Calculated properties

## Al4Ca2IrPt3 (space group C222), silicon incorporated on the aluminum sublattice (SiAl) (site 1 of 3), 1 of 12 replaced
HSE06 results
substitution energy E_sub: 0.4 eV

## β-PbO2 (space group P42/mnm), Sn substituting for Pb, 1 in 8
PET-OMat-S (machine-learned potential) results
substitution energy E_sub: -2.3 eV

## Ti2Pt2Se5Te3 (space group P3m1), Sb substituting for Te (site 2 of 3), 1 in 9
r2SCAN+D3(BJ) results
substitution energy E_sub: 0.1 eV

## H6HfK2 (space group P-62m), cesium incorporated on the potassium sublattice (CsK), 1 of 12 replaced
r²SCAN results
substitution energy E_sub: 0.6 eV

## Ge2O3, Se substituting for O in a sheet, 1 in 18
PBEsol results
substitution energy E_sub: 3.3 eV

## Au3Pd4Y (space group Pmma), cadmium incorporated on the palladium sublattice (CdPd) (site 1 of 2), 1 of 16 replaced
optPBE-vdW results
remark: doubtful: it includes the strain energy of another functional's geometry
substitution energy E_sub: 0.2 eV

## Nb3AsSe3 (space group P63/m), Pb substituting for As, 1 in 4
PET-OMAD-S (machine-learned potential) results
substitution energy E_sub: 2.6 eV

## fluorite-type PtSn2, aluminum incorporated on the tin sublattice (AlSn), 1 of 16 replaced
rev-vdW-DF2 results
remark: doubtful: it includes the strain energy of another functional's geometry
substitution energy E_sub: -0.7 eV

## C2Ge2Si3 (space group R3m), arsenic incorporated on the germanium sublattice (AsGe) (site 1 of 4), 1 of 12 replaced
r²SCAN results
substitution energy E_sub: -0.2 eV

## SnGe5SeTe5 (space group Pm), Cu substituting for Sn, 1 in 4
r²SCAN results
substitution energy E_sub: 0.5 eV

## hafnium pyrovanadate (space group Pa-3), zirconium incorporated on the hafnium sublattice (Zr_Hf), 1 of 4 replaced
r2SCAN+D3(BJ)-ATM results
substitution energy E_sub: 0.2 eV

## Co3Fe6Ni3Pt4 (space group Cmmm), gallium incorporated on the cobalt sublattice (GaCo) (next to 8 Fe and 4 Pt), 1 of 6 replaced
PBEsol results
substitution energy E_sub: -0.8 eV

## Cu2ZnSnS4 (space group I-4), Lu substituting for Sn, 1 in 4
rev-vdW-DF2 results
remark: doubtful: it includes the strain energy of another functional's geometry
substitution energy E_sub: -2.8 eV

## ramsdellite TiO2 (space group Pnma), Ge substituting for O (site 2 of 2), 1 in 16
r2SCAN+rVV10 results
remark: doubtful: it includes the strain energy of another functional's geometry
substitution energy E_sub: 7.2 eV

## Ag3Pt2 (space group R-3m), copper incorporated on the silver sublattice (CuAg) (next to 6 Ag and 6 Pt), 1 of 21 replaced
BEEF-vdW results
remark: doubtful: it includes the strain energy of another functional's geometry
substitution energy E_sub: 0.0 eV

## Mo2S5Te3V2 (space group Cm), selenium incorporated on the tellurium sublattice (Se_Te) (site 3 of 3), 1 of 6 replaced
BEEF-vdW results
remark: doubtful: it includes the strain energy of another functional's geometry
substitution energy E_sub: -0.8 eV